Simulation summary

r²SCAN gives Sr2CrOsO6 [Fm-3m] a calculated minimum direct energy gap of 1.58 eV.
r2SCAN+rVV10 gives gold rhenium chloride (Au2ReCl6) [P2_1/m, #11] a magnetization M of 0.3 μB/atom.
r2SCAN+U predicts that olivine LiFeAsO4 [Pnma, #62] has a density of 4.27 g/cm³ and a formation energy with respect to competing phases of 7 meV atom⁻¹.
r²SCAN gives mercury telluride (Hg3Te2) [P2_1, #4] a magnetization M of 0.0 μB/atom.